Simulation summary

## Np$_{2}$AcK$_{3}$S$_{6}$ in No. 12
r²SCAN+rVV10 shifted to the HSE06 gap results
theoretical onset above band gap: 0.27 eV
onset of direct absorption at 10 per μm: 2.35 eV
direct absorption at 589 nm: 6.1 per μm
efficiency of an ideal solar cell 0.5 μm thick by direct absorption: 19.3 %

## Hf$_{2}$Sb$_{2}$S$_{7}$ in No. 44
r²SCAN+rVV10 shifted to the HSE06 gap results
theoretical onset above band gap: 0.07 eV
onset of direct absorption at 10 per μm: 2.40 eV
direct absorption at 589 nm: 3.1 per μm
efficiency of an ideal solar cell 0.5 μm thick by direct absorption: 25.4 %

## livingstonite HgSb$_{4}$S$_{8}$
r²SCAN+rVV10 shifted to the HSE06 gap results
theoretical onset above band gap: 0.35 eV
onset of direct absorption at 10 per μm: 2.55 eV
direct absorption at 589 nm: 1.5 per μm
efficiency of an ideal solar cell 0.5 μm thick by direct absorption: 16.9 %

## monoclinic cadmium orthotellurate
r²SCAN shifted to the HSE06 gap results
theoretical onset above band gap: 0.88 eV
onset of direct absorption at 10 per μm: 3.92 eV
direct absorption at 589 nm: 0.00 per μm
efficiency of an ideal solar cell 0.5 μm thick by direct absorption: 3.3 %

## Ta$_{6}$Ba$_{11}$S$_{26}$ in No. 1
r²SCAN+rVV10 shifted to the HSE06 gap results
theoretical onset above band gap: 0.28 eV
onset of direct absorption at 10 per μm: 2.38 eV
direct absorption at 589 nm: 5.0 per μm
efficiency of an ideal solar cell 0.5 μm thick by direct absorption: 24.0 %

## CuRb$_{2}$Cs$_{3}$Sb$_{2}$ in No. 166
r²SCAN+rVV10 shifted to the HSE06 gap results
theoretical onset above band gap: 0.47 eV
onset of direct absorption at 10 per μm: 2.20 eV
direct absorption at 589 nm: 3.3 per μm
efficiency of an ideal solar cell 0.5 μm thick by direct absorption: 17.5 %

## SnTe in R3m
r²SCAN+rVV10 shifted to the HSE06 gap results
theoretical onset above band gap: 0.14 eV
onset of direct absorption at 10 per μm: 0.84 eV
direct absorption at 589 nm: 150 per μm
efficiency of an ideal solar cell 0.5 μm thick by direct absorption: 6.6 %

## PdFe$_{2}$Br$_{8}$ in No. 12
r²SCAN+U+rVV10 shifted to the HSE06 gap results
theoretical onset above band gap: 0.09 eV
onset of direct absorption at 10 per μm: 3.02 eV
direct absorption at 589 nm: 0.00 per μm
efficiency of an ideal solar cell 0.5 μm thick by direct absorption: 11.3 %

## AuBiO$_{2}$ in No. 11
r²SCAN shifted to the HSE06 gap results
theoretical onset above band gap: 0.66 eV
onset of direct absorption at 10 per μm: 3.04 eV
direct absorption at 589 nm: 0.00 per μm
efficiency of an ideal solar cell 0.5 μm thick by direct absorption: 8.6 %

## SrFeO$_{3}$ (strontium ferrate(IV)) in No. 11
r²SCAN+U shifted to the HSE06 gap results
theoretical onset above band gap: 0.41 eV
onset of direct absorption at 10 per μm: 1.97 eV
efficiency of an ideal solar cell 0.5 μm thick by direct absorption: 18.0 %

## BeCeLaN$_{3}$ in No. 11
r²SCAN shifted to the HSE06 gap results
theoretical onset above band gap: 0.42 eV
onset of direct absorption at 10 per μm: 2.30 eV
direct absorption at 589 nm: 3.2 per μm
efficiency of an ideal solar cell 0.5 μm thick by direct absorption: 20.4 %

## Sr2Ca2Mn3TiO12 in Pm
r²SCAN+U shifted to the HSE06 gap results
theoretical onset above band gap: 0.26 eV
onset of direct absorption at 10 per μm: 2.65 eV
direct absorption at 589 nm: 0.00 per μm
efficiency of an ideal solar cell 0.5 μm thick by direct absorption: 13.9 %

## LiBa2LaTe4 in P2/m
r²SCAN+rVV10 shifted to the HSE06 gap results
theoretical onset above band gap: 0.76 eV
onset of direct absorption at 10 per μm: 2.55 eV
direct absorption at 589 nm: 0.15 per μm
efficiency of an ideal solar cell 0.5 μm thick by direct absorption: 11.8 %

## Ag$_{2}$EuTe$_{2}$ in No. 164
r²SCAN+rVV10 shifted to the HSE06 gap results
theoretical onset above band gap: 0.03 eV
onset of direct absorption at 10 per μm: 2.05 eV
direct absorption at 589 nm: 15 per μm
efficiency of an ideal solar cell 0.5 μm thick by direct absorption: 30.4 %

## IrBa$_{3}$KO$_{6}$ in No. 167
r²SCAN shifted to the HSE06 gap results
theoretical onset above band gap: 0.02 eV
onset of direct absorption at 10 per μm: 1.60 eV
direct absorption at 589 nm: 3.5 per μm
efficiency of an ideal solar cell 0.5 μm thick by direct absorption: 21.3 %

## Pd$_{2}$CoO$_{6}$ in No. 162
r²SCAN+U+rVV10 shifted to the HSE06 gap results
theoretical onset above band gap: 0.09 eV
onset of direct absorption at 10 per μm: 2.72 eV
direct absorption at 589 nm: 0.00 per μm
efficiency of an ideal solar cell 0.5 μm thick by direct absorption: 10.1 %

## LiTl2PaSe4 in P2/m
r²SCAN shifted to the HSE06 gap + SOC results
theoretical onset above band gap: 0.87 eV
onset of direct absorption at 10 per μm: 2.69 eV
direct absorption at 589 nm: 1.3 per μm
efficiency of an ideal solar cell 0.5 μm thick by direct absorption: 10.9 %

## CaAsSe3 in P21/c
r²SCAN+rVV10 shifted to the HSE06 gap results
theoretical onset above band gap: 0.18 eV
onset of direct absorption at 10 per μm: 2.58 eV
direct absorption at 589 nm: 0.00 per μm
efficiency of an ideal solar cell 0.5 μm thick by direct absorption: 11.9 %

## ordered AgGa$_{0.5}$Al$_{0.5}$Te$_{2}$ in No. 82
r²SCAN+rVV10 shifted to the HSE06 gap results
theoretical onset above band gap: 0.17 eV
onset of direct absorption at 10 per μm: 2.45 eV
direct absorption at 589 nm: 3.8 per μm
efficiency of an ideal solar cell 0.5 μm thick by direct absorption: 25.3 %

## AcTlTe$_{2}$ in No. 166
r²SCAN+rVV10 shifted to the HSE06 gap results
theoretical onset above band gap: 0.84 eV
onset of direct absorption at 10 per μm: 3.03 eV
direct absorption at 589 nm: 0.00 per μm
efficiency of an ideal solar cell 0.5 μm thick by direct absorption: 7.8 %

## Sb$_{2}$AsSe$_{2}$ in No. 12
r²SCAN+rVV10 shifted to the HSE06 gap results
theoretical onset above band gap: 0.23 eV
onset of direct absorption at 10 per μm: 1.39 eV
direct absorption at 589 nm: 23 per μm
efficiency of an ideal solar cell 0.5 μm thick by direct absorption: 5.2 %

## K5AuPoO2 in P4/mmm
r²SCAN shifted to the HSE06 gap + SOC results
theoretical onset above band gap: 0.62 eV
onset of direct absorption at 10 per μm: 3.26 eV
direct absorption at 589 nm: 0.00 per μm
efficiency of an ideal solar cell 0.5 μm thick by direct absorption: 7.8 %

## CuY$_{2}$P$_{2}$O in No. 12
r²SCAN shifted to the HSE06 gap results
theoretical onset above band gap: 0.10 eV
onset of direct absorption at 10 per μm: 1.75 eV
direct absorption at 589 nm: 21 per μm
efficiency of an ideal solar cell 0.5 μm thick by direct absorption: 9.0 %

## PbCs$_{2}$Cl$_{4}$ in No. 139
r²SCAN shifted to the HSE06 gap + SOC results
theoretical onset above band gap: 0.00 eV
onset of direct absorption at 10 per μm: 3.80 eV
direct absorption at 589 nm: 0.00 per μm
efficiency of an ideal solar cell 0.5 μm thick by direct absorption: 15.0 %

## ZrAgCsSe$_{2}$S in No. 11
r²SCAN+rVV10 shifted to the HSE06 gap results
theoretical onset above band gap: 0.30 eV
onset of direct absorption at 10 per μm: 2.47 eV
direct absorption at 589 nm: 3.5 per μm
efficiency of an ideal solar cell 0.5 μm thick by direct absorption: 20.2 %

## C$_{28}$H$_{16}$Cu$_{2}$FeN$_{12}$ in No. 2
r²SCAN+rVV10 shifted to the HSE06 gap results
theoretical onset above band gap: 0.04 eV
onset of direct absorption at 10 per μm: 3.04 eV
direct absorption at 589 nm: 0.00 per μm
efficiency of an ideal solar cell 0.5 μm thick by direct absorption: 7.4 %

## NpNiMgO$_{6}$ in No. 15
r²SCAN+U shifted to the HSE06 gap results
theoretical onset above band gap: 0.12 eV
onset of direct absorption at 10 per μm: 2.62 eV
direct absorption at 589 nm: 0.00 per μm
efficiency of an ideal solar cell 0.5 μm thick by direct absorption: 13.2 %

## IrSeBr in P3m1
r²SCAN+rVV10 shifted to the HSE06 gap results
theoretical onset above band gap: 0.12 eV
onset of direct absorption at 10 per μm: 2.48 eV
direct absorption at 589 nm: 0.00 per μm
efficiency of an ideal solar cell 0.5 μm thick by direct absorption: 15.0 %

## IrCa$_{2}$K$_{3}$O$_{6}$ in No. 12
r²SCAN shifted to the HSE06 gap results
theoretical onset above band gap: 0.02 eV
onset of direct absorption at 10 per μm: 1.75 eV
direct absorption at 589 nm: 0.36 per μm
efficiency of an ideal solar cell 0.5 μm thick by direct absorption: 15.9 %

## Sn$_{2}$PoSe$_{6}$ in No. 12
r²SCAN+rVV10 shifted to the HSE06 gap results
theoretical onset above band gap: 0.70 eV
onset of direct absorption at 10 per μm: 2.10 eV
direct absorption at 589 nm: 10 per μm
efficiency of an ideal solar cell 0.5 μm thick by direct absorption: 14.9 %

## IrBiS in No. 29
r²SCAN shifted to the HSE06 gap results
theoretical onset above band gap: 0.45 eV
onset of direct absorption at 10 per μm: 1.82 eV
direct absorption at 589 nm: 24 per μm
efficiency of an ideal solar cell 0.5 μm thick by direct absorption: 19.5 %

## ZnSrNa$_{2}$Sb$_{2}$ in No. 26
r²SCAN+rVV10 shifted to the HSE06 gap results
theoretical onset above band gap: 0.19 eV
onset of direct absorption at 10 per μm: 2.12 eV
direct absorption at 589 nm: 9.5 per μm
efficiency of an ideal solar cell 0.5 μm thick by direct absorption: 17.8 %